r²SCAN predicts that Al7InP4As2Sb2 (Cm) (remark: doubtful: it includes the strain energy of another functional's geometry) has an energy of mixing ΔE_mix (reference states: In4P2AsSb and Al4P2AsSb, both in space group Pm) of 5.755 meV atom⁻¹.